First-principles data

| Crystal | Space group | System | Functional | Remark | Result |
|---|---|---|---|---|---|
| MoIrSi | Pnma | Ga dopant on a Si site (GaSi), 1 in every 8 substituted | DFT (r2SCAN) | - | energy of substitution 1.34 eV |
| WPt5 | Cmmm | (100) surface, 5.8 Å film | r2SCAN+SOC | - | density of electronic states g(E) within roughly 0.2 eV on either side of the Fermi level 0.877 states/eV per atom |
| ZrSc3Co8Al4 | Pm-3m | - | DFT (PBEsol) | - | E_f -0.46 eV/atom |
| Nb2Te3(010) surface | P21/m | 8.9-Å-thick slab | DFT (PBEsol) | - | calculated band gap 0.00 eV |
| SrGeOSe2 | P212121 | - | DFT (PBEsol) | - | hole eff. mass (directional harmonic avg.) 0.662 m0; Voigt–Reuss–Hill shear modulus 16.12 GPa; Hill-averaged Young's modulus 38.81 GPa; Poisson's ratio ν_H in the Hill approximation 0.204; longitudinal sound velocity v_l (polycrystalline) 3.066 km s⁻¹ |
| CrCdO6I(11-20) surface | P312 | 5.1-Å-thick slab | r2SCAN+rVV10 | not the ground state; doubtful: it includes the strain energy of another functional's geometry | E_surf 0.75 J/m^2 |
| Ga2V2O7 | C2/m | - | PET-OMat-S (machine-learned potential) | without LO-TO splitting | top zone-centre optical mode 851 cm^-1 |
| lacunar spinel V4GeSe8 | - | - | PBEsol+DMFT | - | calculated band gap 0.00 eV |
| In2Al3N5(100) surface | C2 | 3.6-Å-thick slab | r2SCAN+D3(BJ) | - | electron affinity χ 4.38 eV |
| YCrO4F | C2/m | Br dopant on an O site (BrO) (site 1 of 3), 1 in every 16 substituted | DFT (PBEsol) | - | net μ_spin per cell 1 Bohr magnetons; largest atomic spin magnetic moment 0.699 Bohr magnetons |
| Sr5N2S2 | C2/m | - | DFT (PBEsol) | - | electron effective mass 0.28 m0 |
| In3Al5N6P2 | P3m1 | neutral vacancy on the Al sublattice (VAl) (site 1 of 5), 64-atom supercell | DFT (r2SCAN) | doubtful: the result may have an error that comes from the set-up or the analysis | average outward displacement of the defect's nearest neighbors 0.303 angstrom |
| Sc4VFe3O12 | P-1 | - | GAM | doubtful: it includes the strain energy of another functional's geometry | ΔH_mix relative to ScVO3 (Pnma) and ScFeO3 (Pnma) -10.44 meV/atom |
| Cd5STe4 | Cm | (010) surface, 4.5 Å film | hybrid DFT (HSE06) | - | average distance from each atom to its closest neighbor 2.646 angstrom; slab thickness between the outermost nuclei 3.120 angstrom; min. internuclear distance 2.463 angstrom |
| U2Ni2Sn | P4/mbm | - | MACE-MPA-0 (machine-learned potential) | - | volume per atom 18.8 A^3/atom |
| Sc2Sb2Se3Te3 | Cm | nanosheet, 1L | HSE06+D3(BJ) | - | calculated direct gap E_g,dir 1.239 eV |
| Ti4Ir3 | P-1 | neutral vacancy on the Ir sublattice (VIr) (site 3 of 3), 28-atom supercell | optB88-vdW | - | density of electronic states g(E) within roughly 0.4 eV on either side of the Fermi level 0.866 states/eV per atom |
| Zr2Ag3PdSn2 | Pn-3m | - | optB88-vdW | - | density of electronic states g(E) within roughly 0.4 eV on either side of the Fermi level 0.513 states/eV per atom |
| Y3IrO(100) surface | Cmcm | 7.3-Å-thick slab | GAM | doubtful: it includes the strain energy of another functional's geometry | E_surf 1.15 J/m^2 |
| β-niobium hemicarbide | - | In dopant on a Nb site (InNb), 1 in every 18 substituted | SCAN+rVV10 | doubtful: it includes the strain energy of another functional's geometry | energy of substitution 3.15 eV |
| MnPd12Au3 | P4/mmm | Co substituting for Pd (site 5 of 5), 1 in 24 | DFT (r2SCAN) | - | density of electronic states g(E) within roughly 0.4 eV on either side of the Fermi level 0.898 states/eV per atom; spin polarisation near the Fermi level -14.77 %; largest atomic spin magnetic moment 4.266 Bohr magnetons |
| SbAsTe3 | Pnma | Bi substituting for Te (next to 1 As and 2 Sb), 1 in 24 | PBEsol+D3(BJ) | doubtful: it includes the strain energy of another functional's geometry | energy of substitution 0.48 eV |
| BaAu2Bi4 | P42/mnm | Mg substituting for Bi, 6.25% Mg | DFT (r2SCAN) | - | cell parameter a 9.435 angstrom; c-axis lattice parameter 4.661 angstrom; ⟨d_NN⟩ (dopant site, 4-fold coordination) 2.903 angstrom; lattice volume change on a per-atom basis -1.342 % |
| Ta2CoRu3 | R-3m | - | DFT (PBEsol) | - | volume per atom 14.4 A^3/atom |